DFT results

When intermetallic MgAl3Sc2Cd2 (No. 71) is calculated with r²SCAN, the mean distance from Al to its 14 nearest neighbours is 3.178 Å.